- W on CdTe(001): r²SCAN areal energy density of the interface 2.09 J/m²
- Rh impurity in Cu: r²SCAN stacking fault energy of the pure metal 51.1 mJ/m², solute misfit volume 2.98 Å3